When cubic SrTiO$_{3}$ (110)/cubic CeO$_{2}$ (110) is calculated with r2SCAN+rVV10 with HSE06 band edges, the valence-band edge of the film above that of the substrate is 0.0859 eV and the conduction-band edge of the film above that of the substrate is -0.0561 eV.

When Cmce CoGe2(111) on Pmc21 ScAlN2(100) [wurtzite (11-20)] is calculated with r2SCAN+rVV10 (remark: this method failed a lab check: work of separation), the ideal work of separation is 1.82 J/m^2.